PtCu2 (P-3m1, no. 164), (0001)-plane biaxial strain: +1.5%
functional: revPBE
atomic volume: 14.0 A^3/atom

SnGe2SiO8 (Pmmm)
functional: rigid-ion Morse (force field)
remark: without LO-TO splitting
highest Γ-point phonon frequency: 972 1/cm

Cs2TaNbO6 (Pmm2, no. 25)
functional: PBE
atomic volume: 18.5 A^3/atom

W2MoSi6 (C2/m, no. 12)
functional: PBEsol
shortest Mo–neighbor distance in the first coordination shell: 2.603 Å
distance from molybdenum to the furthest atom in its first coordination sphere: 2.621 Å

ZrSi2O6 (C222, no. 21), at a pressure of 2 GPa
functional: HSE06@PBE
computed electronic band gap: 6.83 eV

beta-carborundum
functional: PBEsol
remark: doubtful: it includes the strain energy of another functional's geometry
energy per atom referenced to the P63mc structure: 1.14 meV atom⁻¹

β-pyrochlore CsW2O6
functional: PW91
electronic DOS in a window of about ±0.4 eV centered on the Fermi energy: 0.503 states/eV per atom

YCu2InO4 (C2/m)
functional: MACE-MPA-0 (machine-learned potential)
heat of formation: -1.86 eV per atom

HfZrSi3 (Cc), -3.6% biaxial strain in the (001) plane, other dimensions held
functional: r²SCAN
remark: doubtful
strain energy per atom: 44.24 meV atom⁻¹

Sr2AgAuP2 (P-6m2, no. 187)
functional: optB88-vdW
electronic DOS in a window of about ±0.2 eV centered on the Fermi energy: 0.027 states/eV per atom

CdZn3SSe3 (R3m, no. 160)
functional: GW (G0W0@PBE)
computed smallest valence-to-conduction band gap at the same k-point: 2.178 eV

Li12Au4SO11 (Amm2, no. 38), uniaxial [010] strain of +1.5%, laterally clamped
functional: PBE0@PBE
remark: doubtful: the step to a band edge, which was taken from another method's bands, may not hold here
computed electronic band gap: 3.50 eV

calcium dichloride (Fm-3m, no. 225), (001)-plane biaxial strain: +3%
functional: SevenNet-l3i5+D3(BJ) (machine-learned potential)
strain energy per atom: 13.92 meV atom⁻¹
average in-plane normal stress (+ tensile, − compressive): 2.862 GPa

TiNbRu2 (P4/mmm)
functional: PBEsol
C13: 195.6 GPa
C33: 342.8 GPa
C44: 92.94 GPa
Hill-averaged Poisson ratio: 0.333
polycrystalline P-wave velocity: 6.183 km s⁻¹
transverse wave speed c_T in a polycrystalline solid: 3.093 km s⁻¹

Ba2ZrVS6 (P-3m1, no. 164)
functional: optB86b-vdW
electronic DOS in a window of about ±0.2 eV centered on the Fermi energy: 0.360 states/eV per atom
spin polarization near the Fermi level: 53.54 %
largest local spin magnetic moment μ_spin: 0.426 μ_B

ordered Ge0.125Si0.875 (Amm2, no. 38), at a pressure of 3 GPa
functional: GFN1-xTB (tight binding)
lowest zone-center optical phonon frequency (negative if imaginary): 71.42 1/cm

Sr2ZrTiO6 (P4mm, no. 99)
functional: PBE
computed smallest valence-to-conduction band gap at the same k-point: 2.322 eV

LuInTa2O8 (P2, no. 3), (001)-plane biaxial strain: +1.5%
functional: r²SCAN
lattice constant a: 5.004 Å
length of lattice vector b: 5.852 Å
c-axis lattice parameter: 5.119 Å
calculated density: 8.640 g cm⁻³
average nearest-neighbour interatomic distance: 1.968 Å
shortest O–neighbor distance in the first coordination shell: 1.891 Å

ditantalum pentoxide (Cmmm, no. 65), uniaxially strained by +3% along [100]
functional: PBE
lattice constant a: 3.987 Å
length of lattice vector b: 12.95 Å
c-axis lattice parameter: 3.886 Å
calculated density: 7.312 g cm⁻³
average nearest-neighbour interatomic distance: 1.961 Å
shortest Ta–neighbor distance in the first coordination shell: 1.916 Å
experiment: unstrained Ta2O5 (rhombic): density 8.2 g/cm³

CHf2O6 (C2, no. 5)
functional: LDA
remark: doubtful: it includes the strain energy of another functional's geometry
heat of formation: -2.87 eV per atom

Ca2SbTaO6 (I4/m)
functional: RPBE
remark: doubtful: it includes the strain energy of another functional's geometry
heat of formation: -2.43 eV per atom

InAl3O6 (R3), +0.75% biaxial strain in the (10-10) plane
functional: PET-MAD-S 1.6+D3(BJ) (machine-learned potential)
atomic volume: 9.4 A^3/atom

alpha-cristobalite silicon(IV) oxide (P4_32_12, no. 96), uniaxially strained by +1% along [110]
functional: PBE0@PBE
computed electronic band gap: 8.00 eV
experiment: unstrained SiO2 (amorphous): band gap 8.8 eV (photoconductivity threshold taken as the gap)

HgZn2PAs (P4mm, no. 99)
functional: LDA
remark: doubtful: it includes the strain energy of another functional's geometry
heat of formation: 0.14 eV per atom